LAK run on orthorhombic Pd3Cu3Au2 in Cmmm, #65, +1% equibiaxial strain in (001) finished: calculated band gap = 0.00 eV
hybrid DFT (HSE06) run on rhombohedral HgInAsSe in R3m, #160, shear strain of +3.38% between the [1-100] and [11-20] directions finished: calculated band gap = 0.15 eV